formula & space group & system & functional & remark & energy of substitution [eV] \\
\hline
orthorhombic tungsten monoboride & - & Mo-for-W substitution, 1 in every 14 substituted & mBEEF & doubtful: it includes the strain energy of another functional's geometry & -0.37 \\
tetragonal Pt3CoSc2Si4 & P-4m2, #115 & Ga-for-Si substitution (site 3 of 3), 1 in every 16 substituted & r2SCAN & - & 0.78 \\
WIrO6 & Fm-3m & Mo substituting for W, 1 in 4 & BEEF-vdW & doubtful: it includes the strain energy of another functional's geometry & 0.84 \\
hexagonal Ga3IrY2 & P6_3/mmc, #194 & Ge-for-Ga substitution, 1 in every 18 substituted & r²SCAN+D3(BJ)-ATM+SOC & doubtful: it includes the strain energy of another functional's geometry & 0.48 \\
hexagonal AlYCO & P6_3mc, #186 & As-for-C substitution, 1 in every 8 substituted & rev-vdW-DF2 & doubtful: it includes the strain energy of another functional's geometry & 0.47 \\
rutile iridium oxide & - & Li-for-Ir substitution, 1 in every 8 substituted & rMS-RPBEl & doubtful: it includes the strain energy of another functional's geometry & -2.02 \\
PtCoO2 & R-3m & Ag substituting for Pt, 1 in 7 & PBEsol & - & 0.75 \\
tetragonal Co3VSi5 & I-4m2, #119 & Ni-for-Co substitution (next to 8 Si), 1 in every 12 substituted & PET-OMat-S (machine-learned potential) & - & -0.15 \\